{"formula": "hafnium titanium nitride (Hf5TiN6)", "sg": "C2/m", "xc": "r2SCAN meta-GGA", "theoretical band-gap energy [eV]": 0.00}
{"formula": "La-Cu-Zn compound La5Cu4Zn", "sg": "P4/mmm", "xc": "r2SCAN meta-GGA", "optical dielectric constant (real part, 633 nm)": -2.2, "Im(ε) at 633 nm": 17}
{"formula": "Sc-Co-Ni-Ir compound Sc4Co2NiIr", "sg": "R-3m", "xc": "r2SCAN meta-GGA", "net magnetization [Bohr magnetons per atom]": 0.18}
{"formula": "2H-VTe2", "xc": "r²SCAN+rVV10", "max. atomic-sphere spin moment m_s [Bohr magnetons]": 1.36}
{"formula": "Hf-Rh-Au compound Hf5Rh6Au", "sg": "Immm", "xc": "r2SCAN meta-GGA", "density of states at the Fermi level with spin-orbit coupling [per eV per atom]": 0.48}
{"formula": "TiCuGa", "sg": "Cmcm", "xc": "r2SCAN meta-GGA", "interband imaginary permittivity ε″ at 3 eV": 16, "interband imaginary permittivity ε″ at 5 eV": 13}
{"formula": "Mn-Rh-Pt compound MnRh3Pt12", "sg": "P4/mmm", "xc": "r2SCAN meta-GGA", "magnetic moment on the manganese atom [Bohr magnetons]": 4.11}
{"formula": "FeNi2Ga3", "sg": "P4/mmm", "xc": "r2SCAN meta-GGA", "minimum Ni–Ga interatomic distance [Å]": 2.49, "minimum Fe–Ga interatomic distance [Å]": 2.59}